Simulation summary

Within r2SCAN+rVV10+SOC, W-substitutional Hf in freestanding ML 2H-WSe$_2$ (remark: such values missed their lab check) is found to have a transition level above valence band (0/-1) of 0.45 eV, a transition level below conduction band (0/-1) of 0.96 eV, a transition level relative to the vacuum level (0/-1) of -4.64 eV, a transition level above valence band (-1/-2) of 1.25 eV, a transition level below conduction band (-1/-2) of 0.16 eV and a transition level relative to the vacuum level (-1/-2) of -3.84 eV. Within r2SCAN with HSE06 band edges, interstitial P in tetragonal PbTiO3 [P4mm] (remark: a lower state may be missing; the host's gap is unsure) is found to have a transition level above valence band (+3/-1) of 2.33 eV and a transition level below conduction band (+3/-1) of 0.73 eV. A Si substitutional on O in orthorhombic O$_2$Zr [Pca2$_1$] (at the 4a Wyckoff position with 3 Zr + 1 O neighbours, average distance 2.23 Å) was studied in HSE06 (remark: the host's gap may be too narrow), where its transition level above valence band (+4/+2) equals 3.50 eV, its transition level below conduction band (+4/+2) equals 2.03 eV, its transition level above valence band (+2/0) equals 3.96 eV, its transition level below conduction band (+2/0) equals 1.57 eV, its transition level above valence band (0/-2) equals 4.54 eV and its transition level below conduction band (0/-2) equals 0.98 eV. A defect pair of a H interstitial defect and a H interstitial defect in β-N$_4$Si$_3$ [P6$_3$/m] (minimum-energy configuration at every charge state) was studied in DD-r2SCAN (remark: the pair may not be bound; not checked against measurements), where its transition level above valence band (+2/0) equals 1.82 eV, its pressure coefficient of the transition level's height above the valence band (+2/0) equals -11 meV/GPa and its pressure coefficient of the transition level's depth below the conduction band (+2/0) equals 25 meV/GPa. Within r2SCAN, a Ni substitutional on Hf in monoclinic HfO$_2$ [P2$_1$/c] (spin magnetic moments of 2 and 1 μB in charge states +2 and +1, respectively) (remark: the same atoms are lower as another defect; one charge would lose its carrier to a band; the host itself traps this carrier about as well; this method missed its lab check) is found to have a transition level above valence band (+2/+1) of -0.23 eV and a transition level below conduction band (+2/+1) of 4.81 eV. Within DD-RSH-CAM, a La substitutional on Ti in tetragonal perovskite BaO$_3$Ti (remark: the perfect host is probably unstable at 0 K; less sure for a partly filled d or f shell; this method missed its lab check) is found to have a transition level above valence band (0/-1) of 1.03 eV and a transition level below conduction band (0/-1) of 3.33 eV. Within G0W0 from r2SCAN + r2SCAN relaxation energies, a Mg substitutional on Ge in tetragonal ordered Ge$_{0.25}$Si$_{0.75}$ [P-4m2] (atomically ordered alloy) (remark: a charge may not be stable; not converged with the cell's size; not checked against measurements) is found to have a transition level above valence band (-1/-2) of 0.77 eV. A K substitutional on Si in 4H-CSi (at the 2a Wyckoff position with 4 C nearest neighbours, average distance 1.88 Å) was studied in DD-RSH-CAM, where its transition level above valence band (+1/0) equals 1.29 eV, its transition level below conduction band (+1/0) equals 2.05 eV, its transition level above valence band (0/-1) equals 1.80 eV, its transition level below conduction band (0/-1) equals 1.54 eV, its transition level above valence band (-1/-2) equals 2.24 eV and its transition level below conduction band (-1/-2) equals 1.10 eV. An Al interstitial defect in cubic C [Fd-3m] was studied in r2SCAN with HSE06 band edges (remark: a lower state may be missing; the host's gap may be too narrow), where its transition level above valence band (+1/0) equals 2.15 eV and its transition level below conduction band (+1/0) equals 3.15 eV. Within r2SCAN with HSE06 band edges + a polaron self-interaction correction, a Gd substitutional on Zr in orthorhombic ordered Hf$_{0.5}$Zr$_{0.5}$O$_2$ [Cmmm] (remark: the host's gap may be too narrow; this method missed its lab check; 4f levels left out) is found to have a transition level above valence band (0/-1) of 0.54 eV and a transition level below conduction band (0/-1) of 4.76 eV. A P substitutional on In in c-In$_2$O$_3$ (substitutional on Wyckoff letter d (multiplicity 24), surrounded by 6 oxygen atoms averaging 2.19 Å away) was studied in HSE06 + a hydrogenic model with r2SCAN's band mass (remark: the host's gap may be too narrow), where its transition level above valence band (+2/+1) equals 2.51 eV, its transition level below conduction band (+2/+1) equals 0.10 eV, its transition level above valence band (+1/0) equals 2.58 eV and its transition level below conduction band (+1/0) equals 0.03 eV. A defect pair of a missing Be atom and a H interstitial defect in wurtzite BeO (minimum-energy configuration at every charge state) was studied in DD-r2SCAN (remark: not checked against measurements), where its transition level above valence band (0/-1) equals 2.76 eV, its pressure coefficient of the transition level's height above the valence band (0/-1) equals 1 meV/GPa and its pressure coefficient of the transition level's depth below the conduction band (0/-1) equals 50 meV/GPa.